According to r²SCAN, Ba2AgTl3 (Cm) has a reflectance at a wavelength of 450 nm of 57 %, a reflectance at a wavelength of 550 nm of 54 %, a reflectance at a wavelength of 633 nm of 56 % and a reflectance at a wavelength of 650 nm of 57 %.
According to r2SCAN shifted to the HSE06 gap, tetragonal Bi3O4At (P4/mmm, #123) has a long-wavelength refractive index of 2.66, a high-frequency dielectric constant of 7.08, a n at 589 nm of 2.97, a birefringence in the long-wavelength limit of 0.176, an optical birefringence at 589 nm of 0.356 and a photon energy at which the direct absorption coefficient reaches 1 μm⁻¹ of 1.86 eV.
According to r²SCAN, Ti10GaSb5 (I422) has a bulk modulus B0 of 125 GPa.
At the r2SCAN shifted to the HSE06 gap level, CrN2 (P63/mmc) shows a long-wavelength refractive index of 4.95, a high-frequency dielectric constant of 24.5, a n at 589 nm of 5.65, a birefringence in the long-wavelength limit of 0.367, an optical birefringence at 589 nm of 0.266 and a photon energy at which the direct absorption coefficient reaches 1 μm⁻¹ of 0.72 eV.
At the r²SCAN level, rhombohedral Ac3BiSn4O14 (R-3m, #166) shows an average Bader charge of Bi of 1.95 e, an average Bader charge of Ac of 2.29 e, an average Bader charge of Sn of 2.56 e and an average Bader charge of O of -1.36 e.
At the r2SCAN shifted to the HSE06 gap level, monoclinic HgPdF4 (P21/c, #14) shows a n (λ = 589 nm, E at 6° to a) of 1.87, a refractive index approximately perpendicular to (001) at a wavelength of 589 nm of 1.93 and an index of refraction for b-polarized light (589 nm) of 1.97.
At the r2SCAN+rVV10 level, monoclinic Na3LiU2Te6 (C2/m, #12) shows a density of states effective mass for electrons of 6.1 m_0, an effective density of states in the conduction band at 300 K of 3.8e+20 cm⁻³, a CB1–CB2 separation within the CBM spin channel of 0.00 eV, a hole eff. mass of 6.8 m_0, a mdh* of 7.4 m_0 and an effective valence band density of states (300 K) of 5e+20 cm⁻³.
At the r²SCAN level, tetragonal Mg9In2Bi (P4/mmm, #123) shows a minimum Mg–In interatomic distance of 3.13 Å, a Mg–Mg nearest-neighbor distance of 3.13 Å and a minimum Mg–Bi interatomic distance of 3.18 Å.
At the r²SCAN level, tetragonal SrLa4Pt4 (I4/m, #87) shows a bulk modulus B0 of 51 GPa.
According to r²SCAN, AlB2-type lutetium diboride has an absorption cross section per particle volume (C_abs/V) for a small sphere immersed in water, 400 to 700 nm of 17 μm²/μm³ and an absorption cross section per particle volume (C_abs/V) for a small sphere immersed in water, 700 to 1350 nm of 15 μm²/μm³.
At the r2SCAN+rVV10 level, rhombohedral La2IrTe (R3m, #160) shows an ε2^inter(0.5 eV) of 7.5, an ε2^inter(0.75 eV) of 19, an ε2^inter(1 eV) of 7.8, an ε2^inter(1.25 eV) of 5.6, an ε2^inter(1.5 eV) of 3.8 and an ε2^inter(2 eV) of 11.
According to r2SCAN+rVV10, orthorhombic CuScSn2Se5 (Cmc21, #36) has an unsigned quadrupole coupling constant (QCC) of Sc of 1.38 MHz and a position of the highest-frequency peak in the scandium NQR spectrum of 0.285 MHz.
According to r²SCAN, Na2UZr2S6 (C2/m) has a cell volume per atom of 23.0 Å^3/atom.
According to r2SCAN+rVV10, triclinic C8H9NO9Zn (P-1, #2) has a band-gap shift per unit pressure of -34.5 meV/GPa, a computed derivative of the band gap with respect to ln V of 0.92 eV, a computed dE_g^dir/d ln V of 1.35 eV and a hydrostatic bulk modulus of 26.6 GPa.
According to r2SCAN + spin-orbit coupling, monoclinic C13H8F2O (C2/c, #15) has an energy separation of the spin-split valence bands of 0.00 meV, an α (VB spin splitting) of 0.00 eV Å, a spin splitting ΔCB of 0.00 meV and a linear spin-splitting coefficient of the conduction band of 0.00 eV Å.
At the r²SCAN level, cubic Ba6In2N (Fm-3m, #225) shows a real permittivity ε′ at 633 nm of 0.47 and an imaginary part of the dielectric constant at a wavelength of 633 nm of 9.6.
At the r2SCAN+rVV10 level, OsBr5Cl (P-1) shows a net magnetic moment μ of 0.00 μ_B/atom.
At the HSE level, trigonal KRaCuF6 (P312, #149) shows a computed band gap Eg of 4.28 eV.
At the r2SCAN+rVV10 level, monoclinic Ba2Cu2ThTe5 (C2/m, #12) shows a hole effective mass along [010] of 0.60 m_0, a mh at 11° to [100] of 0.82 m_0 and a hole effective mass mh* at 11° from the (001) normal of 1.4 m_0.
At the r2SCAN + spin-orbit coupling level, Al2MoO4(SeO3)2 (Pnma) shows an energy separation of the spin-split valence bands of 0.00 meV, an α (VB spin splitting) of 0.00 eV Å, a spin splitting ΔCB of 0.00 meV and a linear spin-splitting coefficient of the conduction band of 0.00 eV Å.
According to HSE, Ni2GaO4 (Fd-3m) has a maximum absolute site-projected moment within Ni spheres of 1.48 μB.
According to r²SCAN, tetragonal Ti2Pt2Cu2InAl (P-4m2, #115) has a real permittivity ε′ at 633 nm of 3.2 and an imaginary part of the dielectric constant at a wavelength of 633 nm of 19.
According to r²SCAN, SrPt2Zn2 (I4/mmm) has a minimum Pt–Zn interatomic distance of 2.56 Å and a minimum Sr–Pt interatomic distance of 3.27 Å.
According to r²SCAN, SrAg6Ge2 (P4/mmm) has a formation enthalpy of -0.17 eV per atom.